DFT-PBEsol gives the (110) surface of HfTi2Mo in F-43m a work function of 4.28 eV.
DFT-r2SCAN gives the ZnAs<sub>2</sub> (100) surface in Pna2<sub>1</sub> an IP of 4.92 eV.
DFT-HSE06 predicts that Be<sub>2</sub>GeO<sub>4</sub> in I-42d has a calculated VBM–CBM gap of 5.97 eV.
DFT-r2SCAN gives Rb<sub>3</sub>CuAu<sub>3</sub> in Cmcm a median-to-maximum ratio of the plasma frequencies along the three principal axes of 0.62, a planar-surface α<sub>s</sub> of 54 %, a −ε′/ε″ (1064 nm) of 0.83, a reflectivity R(λ = 1064 nm) of 55 % and a variation of reflectance R with polarisation at 1064 nm of 54 points.
DFT-HSE06 predicts that MgBeTe<sub>2</sub> in Pna2<sub>1</sub> (temperature: 300) has a lattice contribution to the thermal conductivity at 300 K, maximum over all directions (Boltzmann transport, HSE06) of 13.87 W m⁻¹ K⁻¹, a mean phonon thermal conductivity κ<sub>ph</sub> at 300 K for isotopically pure material (Boltzmann transport, HSE06) of 14.89 W m⁻¹ K⁻¹, a fraction of the scattering of heat-carrying phonons arising from four-phonon (4ph) processes in an HSE06 Boltzmann transport calculation at 300 K of 13.5 %, a MFP below which phonons contribute 50% of κ<sub>lat</sub> at 300 K (HSE06, BTE) of 109.3 nm, an a-axis lattice thermal conductivity at 300 K (BTE, HSE06) of 12.40 W m⁻¹ K⁻¹ and a HSE06 phonon thermal conductivity in the b direction at 300 K from Boltzmann transport theory of 13.20 W m⁻¹ K⁻¹.
rev-vdW-DF2 predicts that In<sub>2</sub>Ga<sub>2</sub>Te<sub>3</sub> in R-3m has a density of 6.32 g/cm³, a decomposition energy (negative if stable) of 51 meV per atom and a DOS(E<sub>F</sub>) of 0.49 per eV per atom.
DFT-r2SCAN predicts that K<sub>2</sub>U<sub>3</sub>O<sub>9</sub> in P-3m1 (remark: the magnetic order is undecided) has a maximum on-site magnetic moment of 0.91 μB, a magnetization of 0.00 T, an absolute DOS spin polarization at E<sub>F</sub> of 0.00 % and a magnetic energy difference ΔE = E<sub>other</sub> − E<sub>FM</sub> (lowest-energy other order) of -6 meV per magnetic atom.
DFT-r2SCAN gives MoPt<sub>2</sub> in Immm a shear modulus G of 146 GPa and an elastic modulus (E) of 377 GPa.
r2SCAN+U predicts that AlVO<sub>4</sub> in Cmcm has a net magnetization of 0.00 Bohr magnetons per atom.
r2SCAN+rVV10 predicts that ZnSb<sub>2</sub> in I-42d has an enthalpy of formation of 0.03 eV per atom.
Boltzmann equation in the hybrid HSE06 predicts that Cr<sub>2</sub>SiO<sub>5</sub> in I4<sub>1</sub>/amd (temperature: 600) (remark: without scattering by spins) has a Tr(κ<sub>ph</sub>)/3 at 600 K at the HSE06 level of 13.4 W m⁻¹ K⁻¹, a HSE06 Boltzmann-transport lattice thermal conductivity κ<sub>l</sub> along the poorest-conducting direction at 600 K of 7.25 W m⁻¹ K⁻¹ and a lattice thermal conductivity anisotropy ratio κ<sub>max</sub>/κ<sub>min</sub> at 600 K (BTE, HSE06) of 2.27.
r2SCAN+rVV10 predicts that Cs4AgCdSnSb in Cm has an enthalpy of formation of -0.40 eV per atom.
DFT-r2SCAN gives Ca<sub>4</sub>Sc<sub>3</sub>N<sub>5</sub> in R-3m an enthalpy of formation of -1.45 eV per atom.
HSEsol predicts that BeSiO3 in Aem2 has a net magnetization of 0.00 Bohr magnetons per atom.
HSE06 (with r2SCAN's spin-orbit coupling added) predicts that LuNbO<sub>3</sub> in Ima2 (gap: HSE06, wavelength: 589, thickness: 500) has a calculated E<sub>gap</sub> with SO coupling of 2.20 eV and a calculated difference between the minimum direct and fundamental band gaps including spin–orbit coupling of 0.03 eV.
DFT-HSE06 gives NaAgAs2 in Pna21 a calculated VBM–CBM gap of 0.91 eV.
DFT-r2SCAN gives the (10-14) surface of Ba6PtHf5O18 in R-3m an IP of 3.70 eV.
DFT-r2SCAN predicts that the Mg<sub>2</sub>RhSi<sub>2</sub> (001) surface in C2/m has a surface energy of 1.24 J/m^2.
DFT-r2SCAN gives Ba<sub>3</sub>GaBi<sub>3</sub>PF<sub>2</sub> in Pma2 an optical transmission window width above the lowest-energy plasmon of 0.00 eV, a width of the photon-energy interval showing hyperbolic behaviour of 1.34 eV, a CIE 1976 a,b chroma of 20, a CIE L* of 60, an a* (CIE 1976 L*a*b*) of 19 and a b* value of 4.
r2SCAN+rVV10 predicts that NdHO in F-43m (remark: 4f levels left out) has a calculated VBM–CBM gap of 3.82 eV.
r2SCAN+rVV10 gives the Cs<sub>4</sub>Te<sub>3</sub>S<sub>3</sub> (110) surface in P1 a surface energy of 0.28 J/m^2.
r2SCAN+rVV10 predicts that OsW<sub>2</sub>Te<sub>4</sub> in P1 has a shear modulus G of 29 GPa and an elastic modulus (E) of 72 GPa.
DFT-HSE06 predicts that NaYCd<sub>2</sub>S<sub>4</sub> in P-3m1 has a calculated minimum direct energy gap of 2.88 eV.
DFT-r2SCAN predicts that PoS2 in R-3m has an electronic dielectric permittivity ε<sub>el</sub> (r2SCAN meta-GGA) of 11.38.
r2SCAN+rVV10 gives Na3VOS3 in R3m an enthalpy of formation of -1.50 eV per atom.
r2SCAN+U predicts that BaMn<sub>3</sub>O<sub>4</sub> in Pmmm has a mean atomic volume of 13.3 Å³ per atom.
PBEsol+U, of the electrons alone, at long wavelengths gives Na<sub>2</sub>FeO<sub>4</sub> in Cmcm a birefringence of 0.043 and a real part of the refractive index of 1.859.
Meep, on r2SCAN with the gap of HSE06 predicts that Pd<sub>2</sub>SeS<sub>3</sub> in P2<sub>1</sub> has an extinction ratio of the wire grid at 248 nm of 22.7 dB and a wire grid polarizer transmission (248 nm) of 44 %.
r2SCAN+rVV10 gives Ag<sub>2</sub>HgZn<sub>2</sub> in P4/mbm a plasma frequency ω<sub>p</sub> along a of 6.08 eV, a plasma frequency ω<sub>p</sub> along b of 6.08 eV, a plasma frequency along the c axis of 6.03 eV and an ω<sub>p</sub> (maximum over directions) of 6.08 eV.
DFT-r2SCAN gives VFeCo<sub>4</sub>Ga<sub>2</sub> in I4<sub>1</sub>/amd a maximum on-site magnetic moment of 3.02 μB, a magnetization of 0.88 T, an absolute DOS spin polarization at E<sub>F</sub> of 100 % and a magnetic energy difference ΔE = E<sub>other</sub> − E<sub>FM</sub> (lowest-energy other order) of 137 meV per magnetic atom.
HSEsol gives MgZn<sub>2</sub>As<sub>2</sub> in P-3m1 (remark: without LO-TO splitting) a highest optical phonon frequency at Γ of 245 cm-1.
DFT-r2SCAN gives WMoRu<sub>2</sub> in Pmm2 a R(58.4 nm) from TDDFT of 36.5 %, a R(30.4 nm) from TDDFT of 1.33 %, an inverse absorption coefficient α⁻¹ at 58.4 nm from time-dependent density functional theory of 4.4 nm and an inverse absorption coefficient α⁻¹ at 30.4 nm from time-dependent density functional theory of 10.4 nm.